DFT results

compound & system & theory & angle of the motion from a ⟨100⟩ direction (for the defect's C) [degrees] \\
\hline
Si (silicon) & ($\mathrm{C_{Si}}$ + $\mathrm{N_{i}}$) complex, charge +1, Cs symmetry, local vibrational mode: the 4th highest of 5 & r²SCAN & 18 \\